At the scalar-relativistic CCSD(T) level, an isolated pair of neutral Ge and Ag atoms (lowest electronic state found, classical scattering by the repulsive part of the potential, by centre-of-mass energy) (remark: not checked against measurements) shows a momentum-transfer cross section (at 100 eV) of 4.41 Å² and a momentum-transfer cross section (at 300 eV) of 2.87 Å². According to HSE06 on r2SCAN geometries, a Zn atom (neighbours O at 1.92, 1.93, 1.97 and 2.02 Å; nearest metal Ga at 2.93 Å; 4.9 Å from the defect) at an O vacancy holding one H (charge 0; as H on metal; the missing O was bonded to 2 Ga and 1 Zn; nearest metals Ga at 1.9 Å, Ga at 1.9 Å, Zn at 2.0 Å, Ga at 3.6 Å and Ga at 3.6 Å) in amorphous oxide of Ga and Zn in the atomic ratio 1:1 (remark: a learned potential made the glass; it may ionize in a larger cell; this form is never the stable one in HSE06) has a net s spin on the atom (in its PAW sphere) of 0.003 electrons, a net p spin on the atom (in its PAW sphere) of 0.003 electrons and a net d spin on the atom (in its PAW sphere) of 0.001 electrons. At the HSE06 level, a H substitutional on N in cubic BN (space group F-43m) (charge -2, H relaxed off the site, like an interstitial beside a vacancy) (remark: from a small supercell, whose images affect the defect strongly) shows a distance from H to B (the 2nd nearest B among the neighbors of H and of its starting site) of 2.02 Å, a stretching force constant between H and B (the 2nd nearest B among the neighbors of H and of its starting site) of 3.2 eV/Å², a distance from H to B (the 3rd to 4th nearest B among the neighbors of H and of its starting site) of 2.69 Å, a stretching force constant between H and B (the 3rd to 4th nearest B among the neighbors of H and of its starting site) of 0.1 eV/Å², a distance from H to B (the 5th nearest B among the neighbors of H and of its starting site) of 3.15 Å and a stretching force constant between H and B (the 5th nearest B among the neighbors of H and of its starting site) of -0.1 eV/Å². According to optB88-vdW//r2SCAN+rVV10, an inhibitor layer of hexanethiol (bound by HexSH → C6H13S* + ½ H2) on clean TiN(100) surface (1.78 nm² cell) (remark: r2SCAN+rVV10 missed its lab check on layers' densities and losses) has a reaction energy per added molecule (from 0 to 0.6 per nm²) of -1.72 eV, a reaction energy per added molecule (from 0.6 to 1.1 per nm²) of -1.97 eV, a reaction energy per added molecule (from 1.1 to 1.7 per nm²) of -1.95 eV, a reaction energy per added molecule (from 1.7 to 2.2 per nm²) of -1.97 eV, a reaction energy per added molecule (from 2.2 to 3.4 per nm²) of -1.65 eV and a reaction energy per added molecule (from 3.4 to 3.9 per nm²) of -1.66 eV. At the PBEsol on HSE06 geometries level, the P-Mg pair (P$_{Si}$–Mg$_{Si}$) in quartz (SiO$_{2}$) (space group P3$_{2}$21) (charge 0, spin 1/2, about C1 symmetry, nucleus: Si with 4 O at 1.60 to 1.65 Å, 1.65 Å from the atom with the most spin) (remark: HSE06, which gave the structure, may spread the hole too far; the isotropic part lacks core polarization) shows an isotropic ²⁹Si hyperfine coupling a of 24.4 MHz and an axial ²⁹Si hyperfine coupling b (A∥ = a + 2b) of -0.72 MHz. According to PBE0-D3(BJ)//ωB97X-D3(BJ), the gas-phase abstraction SiH(N(CH3)2)3 + OH → Si(N(CH3)2)3 + H2O has a reaction enthalpy at 298 K of -103.4 kJ/mol. According to r2SCAN on r2SCAN+rVV10 geometries, a surface Al atom (bonded to 2 Al, and to O and Mo of the adsorbate; 2.2 Å above the adsorbate-free surface's top heavy atom) beside the adsorbed product of the step MoO2Cl* → MoO2* + Cl* (earlier: MoO2Cl2 dissociates at its bond to Cl) on clean (111) surface of aluminum (coverage 0.91 per nm²) (remark: the product may have lower forms) has a Bader charge of Al (ground state) of 0.90 e and a Bader charge of Al (with the core hole, counting its charge) of 0.46 e. At the scalar-relativistic PBE0 level, a free pair of neutral magnesium and rhenium atoms (lowest electronic state found, relative to the separate atoms) (remark: not checked against measurements) shows an interaction energy (0.6 Å apart) of 714.1 eV, an interaction energy (0.7 Å apart) of 417.7 eV and an interaction energy (0.8 Å apart) of 260.3 eV. At the r2SCAN (VASP) level, Si-site Al at the (111) ISF in cubic Si (space group Fd-3m) (charge -1, relative to its site in the bulk) (remark: not checked against measurements) shows a site energy (0.4 Å from the fault's middle, in hexagonal stacking) of -0.053 eV, a site energy (2.8 Å from the fault's middle, in hexagonal stacking) of -0.036 eV, a site energy (3.6 Å from the fault's middle, in cubic stacking) of -0.019 eV, a site energy (5.9 Å from the fault's middle, in cubic stacking) of -0.002 eV and a site energy (9.8 Å from the fault's middle, in cubic stacking) of -0.002 eV. According to ωB97X-D3(BJ), the gas-phase silylation reaction ScCl$_{3}$ + SiHCl$_{3}$ → Sc(SiCl$_{3}$)Cl$_{2}$ + HCl has a Sc-Cl distance (reacting bond in the first reactant) of 2.27 Å, a Sc-Cl Mayer bond order (reacting bond in the first reactant) of 1.09, a Hirshfeld charge on the Sc in the first reactant of 0.70 e, a H-Si distance (reacting bond in the second reactant) of 1.47 Å and a H-Si Mayer bond order (reacting bond in the second reactant) of 0.94. According to optB88-vdW//rev-vdW-DF2, CH3C(CH)NH2 adsorbed on Al/Ni-terminated NiAl(110) (remark: the same calculation in rev-vdW-DF2 missed its lab check) has a formation energy (against CH4(g), NH3(g) and H2(g)) of 2.68 eV. According to ωB97M-V//ωB97X-D3(BJ), the gas-phase ion-pair dissociation e⁻ + C$_{2}$F$_{3}$Br → CF$_{2}$CBr⁺ + F⁻ + e⁻ (parent molecule: bromotrifluoroethylene) (remark: not checked against measurements; a ground state's spin is unsure) has a thermochemical threshold energy at 0 K of 10.87 eV. At the r2SCAN level, an O atom (bonded to 1 In, 1 Ga and 1 Zn; 3.39 Å from the defect) at interstitial H (charge +1; as a hydroxyl; nearest metals Ga at 2.3 Å, In at 2.5 Å, In at 2.8 Å, In at 3.1 Å and Zn at 3.2 Å) in a-InGaZnO$_{4}$ cooled at a rate of 3 × 10¹² K/s (remark: not checked against measurements; a learned potential made the glass; without the cell's charged background, about 0.2 eV higher per unit of positive charge; with the core hole its sign may differ) shows an initial-state O 1s binding-energy shift (relative to its element's mean in the defect-free film) of -0.49 eV and an initial-state O 1s binding-energy shift (relative to the same atom without the defect) of 0.07 eV. According to r2SCAN ΔSCF, the O-Cl pair (O$_{i}$–Cl$_{O}$) in monoclinic ZrO$_{2}$ (space group P2$_{1}$/c) (charge -1, on the O site with 3 Zr at 2.05 to 2.16 Å, atom: Zr with 6 O at 2.07 to 2.19 Å and 1 Cl at 2.49 Å, 2.3 Å from the defect) (remark: such values missed their lab check, which had only other elements) has a core-level Zr 3d binding-energy shift (relative to the perfect crystal) of -0.03 eV, an initial-state part of the Zr 3d shift (relative to the perfect crystal) of 0.07 eV and a final-state (screening) part of the Zr 3d shift (relative to the perfect crystal) of -0.10 eV. At the r2SCAN+rVV10 level, Mo(CO)6 adsorbed on a full inhibitor layer of butylphosphonic acid (bound by BuPO3H2 → PC4H10O3* + ½ H2; 5.4 per nm²), less one molecule per cell, on bare W(110) (1.48 nm² cell) (remark: the reference layer relaxed to a lower form) shows a shortest distance from the molecule's O to an inhibitor's H of 2.51 Å, a height of the precursor's Mo above the undisturbed layer's top heavy atom of 2.1 Å and a net Bader charge of the adsorbed molecule of -0.20 e. According to DD-PBE0 on r2SCAN geometries, interstitial Cu in amorphous SnO$_{2}$ (charge +2, Fermi level at mid-gap, mean over cells' lowest sites) (remark: not checked against measurements; a learned potential made the glass) has a solution energy (against a free Cu atom) of -5.75 eV. At the PBEsol level, perovskite SrTiO3 with 6 Ca for Sr in 8 formula units (one quasi-random cell, stress-free, space group P42mc, pseudocubic axes a ≤ b ≤ c) (remark: not checked against measurements; the perovskite cell's tilts and polarity may come from its cation order; the cell is polar, so this may be a frozen ferroelectric's response; omits the quantum motion that keeps real SrTiO3 non-polar; includes local shifts around the defects) shows an ionic polarization from formal charges of 25.4 μC/cm². According to CCSD(T)//ωB97X-D3(BJ), the gas-phase dissociation InH2Et → InH2 + C2H5 (remark: not checked against measurements) has a bond dissociation energy at 0 K of 2.53 eV. At the PBE0-D3(BJ)//ωB97X-D3(BJ) level, the gas-phase dissociative ionization e⁻ + MoCpH(CO)2 → MoH(CO)2 + Cp⁺ + 2 e⁻ (remark: not checked against measurements; a ground state's spin is unsure) shows a thermochemical threshold energy at 0 K of 12.48 eV. According to r2SCAN-D4//ωB97X-D3(BJ), the gas-phase dissociative ionization e⁻ + AlMe2(NH2) → AlMe2⁺ + NH2 + 2 e⁻ (remark: not checked against measurements) has a thermochemical threshold energy at 0 K of 10.70 eV. At the rev-vdW-DF2 level, CH$_{2}$NCH(ads) on IrSi(011) (b < a < c setting) with outermost Si layer shows a shortest bond from adsorbate C to surface Ir of 2.09 Å, a shortest bond from adsorbate C to surface Si of 1.93 Å, a C-H bond length within the adsorbate of 1.10 Å and a longest C-N bond length within the adsorbate of 1.44 Å. According to r2SCAN-D4//ωB97X-D3(BJ), the product complex of the gas-phase ligand exchange Pt(CH3)2(cod) + AlH3 → PtH(CH3)(cod) + AlH2(CH3) (singlet; cod: 1,5-cyclooctadiene) (remark: not checked against measurements) has an enthalpy at 298 K relative to the separated reactants of -150.7 kJ/mol. According to r2SCAN+rVV10, the reaction Si-O + H2 → Si-H + H-O of one molecule with one Si-O bond in CH$_{2}$-bridged OSG (SiCOH) with CH$_{2}$ at 25% of the bridging sites (modeled as Si$_{32}$C$_{16}$O$_{48}$H$_{32}$) (at one 1.63 Å bond picked as typical, with the attacked Si bonded to 4 O, and the leaving O to 2 Si at an angle of 144° to the bond, in the product) (remark: the glass is a bond-switching model) has a Bader charge of the attacked Si of 3.13 e, a Bader charge of the leaving O of -1.47 e, a Bader charge of the molecule's attacking H of -0.67 e and a Bader charge of the transferred H of 0.65 e. At the r2SCAN with HSE06 band edges level, a Br substitutional on O in anatase TiO$_{2}$ (space group I4$_{1}$/amd) (remark: a further charge may be stable; this method missed its lab check) shows a highest stable charge of 7 e and a lowest stable charge of 0.00 e. At the harmonic transition-state theory on optB88-vdW//rev-vdW-DF2 level, F* + Si$_{3}$H$_{8}$* → HF* + SiH$_{3}$SiH$_{2}$SiH$_{2}$* on Si-terminated Mo$_{3}$Si(110) (remark: the same calculation in rev-vdW-DF2 missed its lab check on barriers) shows a log10 of the forward rate constant in s⁻¹ (200 °C, per site at unit coverages) of -3.7, a log10 of the forward rate constant in s⁻¹ (300 °C, per site at unit coverages) of -0.7 and a log10 of the forward rate constant in s⁻¹ (400 °C, per site at unit coverages) of 1.4. According to optB86b-vdW on r2SCAN geometries, silver impurity atoms dissolved in cubic Cu (space group Fm-3m) (remark: the same calculation in r2SCAN missed its lab check on differences between solutes) has an equilibrium activation energy of diffusion by vacancies, from its most stable site of 1.74 eV. According to HSE06 (relaxed in HSE06), interstitial H in amorphous In-Ga-Zn oxide (In:Ga:Zn = 1:1:2) (162-atom sample no. 6, Fermi level at the conduction band minimum, against ½H2) (remark: a learned potential made the glass; not checked against measurements; includes a lasting rearrangement of the glass) has a formation energy at the most stable site (charge -1, as a hydroxyl beside two trapped electrons) of -0.03 eV. According to harmonic transition-state theory on RPBE//rev-vdW-DF2, the reaction MoO2I2* → MoO2I* + I* on Mo(110) precovered with 10.7 O per nm² (1.12 nm² cell) (remark: the layer has a lower arrangement that the search missed; the barrier may be far too high, as the path may not begin at the reactant's lowest pose; the layer rearranges into a higher form than its reference, and a lower one may exist; no saddle was found on the path) has a log10 of the reaction probability per collision from the gas (300 °C, if the layer doesn't block it) of -1.4. According to CCSD(T)//ωB97X-D3(BJ), electron-impact cracking of GeCl$_{2}$(NH$_{2}$) gas to GeCl(NH$_{2}$)⁺ + Cl + 2e⁻ (remark: not checked against measurements) has a thermochemical threshold energy at 0 K of 11.41 eV. At the r2SCAN+rVV10 level, Ge-doped wurtzite AlN with Ge on 12.5% of cation sites and charge-compensating vacancies on 4.17% of cation sites (stress-free, one quasi-random Al40Ge6N48 cell) (remark: this method missed its lab check) shows an electromechanical coupling kt² of 6.5 %. According to r2SCAN with a full core hole, the mean spectrum of 8 random O atoms in amorphous InGaZnO_x (In/Ga/Zn molar ratio 4/2/3) (defect-free, quenched sample 4, 1 eV broadening, energy scale calibrated to ZnO's measured peak) (remark: such values missed their lab check; a learned potential made the glass) has an onset of the O K-edge absorption (where the cross-section reaches 0.25 Mb) of 531.74 eV, a centroid of the O K-edge absorption (over 528 to 548 eV) of 538.58 eV and a peak energy of the O K-edge absorption (the only peak) of 534.5 eV. At the HSE06 (relaxed in HSE06) level, (N$_{2}$)_i in a-InGaO (In:Ga = 3:1) (at a site beside a void where it rests at charge 0 as an N2 molecule, with N bonded to no metal, and N bonded to no metal, Fermi level at the conduction band minimum, against N2 gas) (remark: a learned potential made the glass; not checked against measurements; without dispersion; one site in one model) shows a formation energy (charge 0) of 1.53 eV.